Formula	Space group	Functional	Result
LaRe2SiC	Cmcm, #63	PBE	density 11.04 g/cm³; ⟨d_NN⟩ 2.248 angstrom; a-axis lattice constant 4.085 angstrom; lattice parameter b 11.00 angstrom; c lattice constant 7.382 angstrom; average distance from La to its 4 nearest neighbors 2.793 angstrom
CaMgScGe2	Cmmm, #65	PBEsol	density 4.031 g/cm³; ⟨d_NN⟩ 2.736 angstrom; a-axis lattice constant 9.823 angstrom; lattice parameter b 10.19 angstrom; c lattice constant 4.191 angstrom; average distance from Sc to its 6 nearest neighbors 2.915 angstrom
MoW3S12	P4	r2SCAN+D3(BJ)	density 4.498 g/cm³; ⟨d_NN⟩ 2.176 angstrom; a-axis lattice constant 5.792 angstrom; c lattice constant 11.36 angstrom; average distance from W to its 5 nearest neighbors 2.287 angstrom; average distance from Mo to its 5 nearest neighbors 2.294 angstrom
LiAg3	Pm-3m	PBEsol	density 8.584 g/cm³; ⟨d_NN⟩ 2.828 angstrom; a-axis lattice constant 3.999 angstrom; average distance from Li to its 12 nearest neighbors 2.828 angstrom; average distance from Ag to its 12 nearest neighbors 2.828 angstrom